According to r²SCAN+SOC, mobile holes (h⁺) in KC<sub>3</sub>O<sub>5</sub>N<sub>4</sub>H in P-1, No. 2 (remark: The holes are so heavy that they may hop rather than move in bands, which the calculation assumes) has an absolute Seebeck coefficient S(T = 900 K) at doping level N = 1e+18 cm⁻³ of 837 μV K⁻¹, an absolute Seebeck coefficient S(T = 900 K) at doping level N = 1e+19 cm⁻³ of 638 μV K⁻¹, an absolute Seebeck coefficient S(T = 900 K) at doping level N = 1e+20 cm⁻³ of 440 μV K⁻¹ and an absolute Seebeck coefficient S(T = 900 K) at doping level N = 1e+21 cm⁻³ of 239 μV K⁻¹.
At the HSE06+SOC level, mobile holes (h⁺) in TeSe<sub>4</sub> in Cc, No. 9 shows an absolute Seebeck coefficient S(T = 900 K) at doping level N = 1e+18 cm⁻³ of 572 μV K⁻¹, an absolute Seebeck coefficient S(T = 900 K) at doping level N = 1e+19 cm⁻³ of 456 μV K⁻¹, an absolute Seebeck coefficient S(T = 900 K) at doping level N = 1e+20 cm⁻³ of 260 μV K⁻¹ and an absolute Seebeck coefficient S(T = 900 K) at doping level N = 1e+21 cm⁻³ of 75 μV K⁻¹.
According to r²SCAN+SOC, mobile holes (h⁺) in Cs<sub>3</sub>IO<sub>5</sub> in Cmcm, No. 63 (remark: The holes are so heavy that they may hop rather than move in bands, which the calculation assumes) has an absolute Seebeck coefficient S(T = 900 K) at doping level N = 1e+18 cm⁻³ of 825 μV K⁻¹, an absolute Seebeck coefficient S(T = 900 K) at doping level N = 1e+19 cm⁻³ of 627 μV K⁻¹, an absolute Seebeck coefficient S(T = 900 K) at doping level N = 1e+20 cm⁻³ of 428 μV K⁻¹ and an absolute Seebeck coefficient S(T = 900 K) at doping level N = 1e+21 cm⁻³ of 225 μV K⁻¹.
According to r²SCAN+SOC, electrons in Rb2CuCl3 in Pnma has an absolute Seebeck coefficient S(T = 900 K) at doping level N = 1e+18 cm⁻³ of -533 μV K⁻¹, an absolute Seebeck coefficient S(T = 900 K) at doping level N = 1e+19 cm⁻³ of -336 μV K⁻¹ and an absolute Seebeck coefficient S(T = 900 K) at doping level N = 1e+20 cm⁻³ of -154 μV K⁻¹.
According to r²SCAN+SOC, holes in In4Sn3O12 in P1 (remark: The holes are so heavy that they may hop rather than move in bands, which the calculation assumes) has an absolute Seebeck coefficient S(T = 900 K) at doping level N = 1e+18 cm⁻³ of 865 μV K⁻¹, an absolute Seebeck coefficient S(T = 900 K) at doping level N = 1e+19 cm⁻³ of 668 μV K⁻¹, an absolute Seebeck coefficient S(T = 900 K) at doping level N = 1e+20 cm⁻³ of 470 μV K⁻¹ and an absolute Seebeck coefficient S(T = 900 K) at doping level N = 1e+21 cm⁻³ of 272 μV K⁻¹.
At the HSE06+SOC level, mobile holes (h⁺) in Ga<sub>2</sub>Ag<sub>2</sub>Te<sub>3</sub>S in C2, No. 5 shows an absolute Seebeck coefficient S(T = 900 K) at doping level N = 1e+18 cm⁻³ of 633 μV K⁻¹, an absolute Seebeck coefficient S(T = 900 K) at doping level N = 1e+19 cm⁻³ of 437 μV K⁻¹, an absolute Seebeck coefficient S(T = 900 K) at doping level N = 1e+20 cm⁻³ of 256 μV K⁻¹ and an absolute Seebeck coefficient S(T = 900 K) at doping level N = 1e+21 cm⁻³ of 114 μV K⁻¹.
At the HSE06+SOC level, n-type conduction in Sr<sub>6</sub>YAlB<sub>6</sub>O<sub>18</sub> in R-3, No. 148 shows an absolute Seebeck coefficient S(T = 900 K) at doping level N = 1e+18 cm⁻³ of -550 μV K⁻¹, an absolute Seebeck coefficient S(T = 900 K) at doping level N = 1e+19 cm⁻³ of -354 μV K⁻¹, an absolute Seebeck coefficient S(T = 900 K) at doping level N = 1e+20 cm⁻³ of -170 μV K⁻¹ and an absolute Seebeck coefficient S(T = 900 K) at doping level N = 1e+21 cm⁻³ of -43 μV K⁻¹.
According to HSE06+SOC, mobile holes (h⁺) in Wadsley–Roth VNb<sub>9</sub>O<sub>25</sub> has an absolute Seebeck coefficient S(T = 900 K) at doping level N = 1e+18 cm⁻³ of 788 μV K⁻¹, an absolute Seebeck coefficient S(T = 900 K) at doping level N = 1e+19 cm⁻³ of 590 μV K⁻¹, an absolute Seebeck coefficient S(T = 900 K) at doping level N = 1e+20 cm⁻³ of 392 μV K⁻¹ and an absolute Seebeck coefficient S(T = 900 K) at doping level N = 1e+21 cm⁻³ of 202 μV K⁻¹.
According to r²SCAN+SOC, electrons in As2S5 in C2/c has an absolute Seebeck coefficient S(T = 900 K) at doping level N = 1e+18 cm⁻³ of -740 μV K⁻¹, an absolute Seebeck coefficient S(T = 900 K) at doping level N = 1e+19 cm⁻³ of -544 μV K⁻¹, an absolute Seebeck coefficient S(T = 900 K) at doping level N = 1e+20 cm⁻³ of -345 μV K⁻¹ and an absolute Seebeck coefficient S(T = 900 K) at doping level N = 1e+21 cm⁻³ of -144 μV K⁻¹.
According to r²SCAN+SOC, mobile holes (h⁺) in pyrite-type SiP<sub>2</sub> in Pa-3, No. 205 (remark: The undoped crystal's own electrons and holes change the coefficient by 10 μV/K or more up to 10²¹ per cm³ at 300 K, up to 10²¹ at 600 K and up to 10²¹ at 900 K, and the second set's often at heavier doping and lower temperature too. Those values hang on the overlap, and on giving electrons and holes the same relaxation time. r2SCAN can close a real gap. HSE06 gives these bands no gap) has an absolute Seebeck coefficient S(T = 900 K) at doping level N = 1e+18 cm⁻³ of 14 μV K⁻¹, an absolute Seebeck coefficient S(T = 900 K) at doping level N = 1e+19 cm⁻³ of 14 μV K⁻¹, an absolute Seebeck coefficient S(T = 900 K) at doping level N = 1e+20 cm⁻³ of 15 μV K⁻¹ and an absolute Seebeck coefficient S(T = 900 K) at doping level N = 1e+21 cm⁻³ of 20 μV K⁻¹.
According to HSE06+SOC, electrons in SrCu2O4 in I41/a has an absolute Seebeck coefficient S(T = 900 K) at doping level N = 1e+18 cm⁻³ of -776 μV K⁻¹, an absolute Seebeck coefficient S(T = 900 K) at doping level N = 1e+19 cm⁻³ of -578 μV K⁻¹, an absolute Seebeck coefficient S(T = 900 K) at doping level N = 1e+20 cm⁻³ of -380 μV K⁻¹ and an absolute Seebeck coefficient S(T = 900 K) at doping level N = 1e+21 cm⁻³ of -188 μV K⁻¹.
At the HSE06+SOC level, electrons in Ru4Al3B2 in P4/mmm shows an absolute Seebeck coefficient S(T = 900 K) at doping level N = 1e+18 cm⁻³ of 2 μV K⁻¹, an absolute Seebeck coefficient S(T = 900 K) at doping level N = 1e+19 cm⁻³ of 2 μV K⁻¹, an absolute Seebeck coefficient S(T = 900 K) at doping level N = 1e+20 cm⁻³ of 2 μV K⁻¹ and an absolute Seebeck coefficient S(T = 900 K) at doping level N = 1e+21 cm⁻³ of 2 μV K⁻¹.
According to HSE06+SOC, n-type conduction in PtCs<sub>2</sub> in P6<sub>3</sub>/mmc, No. 194 has an absolute Seebeck coefficient S(T = 900 K) at doping level N = 1e+18 cm⁻³ of -770 μV K⁻¹, an absolute Seebeck coefficient S(T = 900 K) at doping level N = 1e+19 cm⁻³ of -572 μV K⁻¹, an absolute Seebeck coefficient S(T = 900 K) at doping level N = 1e+20 cm⁻³ of -374 μV K⁻¹ and an absolute Seebeck coefficient S(T = 900 K) at doping level N = 1e+21 cm⁻³ of -178 μV K⁻¹.
According to r²SCAN+SOC, electrons in scandium aluminum selenide ScAlSe3 in Ama2 has an absolute Seebeck coefficient S(T = 900 K) at doping level N = 1e+18 cm⁻³ of -742 μV K⁻¹, an absolute Seebeck coefficient S(T = 900 K) at doping level N = 1e+19 cm⁻³ of -543 μV K⁻¹, an absolute Seebeck coefficient S(T = 900 K) at doping level N = 1e+20 cm⁻³ of -346 μV K⁻¹ and an absolute Seebeck coefficient S(T = 900 K) at doping level N = 1e+21 cm⁻³ of -160 μV K⁻¹.
According to r²SCAN+SOC, mobile holes (h⁺) in InZnAgTe<sub>3</sub> in Cm, No. 8 (remark: The undoped crystal's own electrons and holes change the coefficient by 10 μV/K or more up to 10¹⁸ per cm³ at 600 K and up to 10¹⁹ at 900 K, and the second set's often at heavier doping and lower temperature too. Those values hang on the gap, and on giving electrons and holes the same relaxation time. r2SCAN usually makes a gap too narrow. HSE06 gives these bands a gap of 0.87 eV) has an absolute Seebeck coefficient S(T = 900 K) at doping level N = 1e+18 cm⁻³ of 1 μV K⁻¹, an absolute Seebeck coefficient S(T = 900 K) at doping level N = 1e+19 cm⁻³ of 386 μV K⁻¹, an absolute Seebeck coefficient S(T = 900 K) at doping level N = 1e+20 cm⁻³ of 230 μV K⁻¹ and an absolute Seebeck coefficient S(T = 900 K) at doping level N = 1e+21 cm⁻³ of 77 μV K⁻¹.
At the r²SCAN+SOC level, n-type conduction in ZnS in P3m1, No. 156 shows an absolute Seebeck coefficient S(T = 900 K) at doping level N = 1e+18 cm⁻³ of -432 μV K⁻¹, an absolute Seebeck coefficient S(T = 900 K) at doping level N = 1e+19 cm⁻³ of -240 μV K⁻¹ and an absolute Seebeck coefficient S(T = 900 K) at doping level N = 1e+20 cm⁻³ of -87 μV K⁻¹.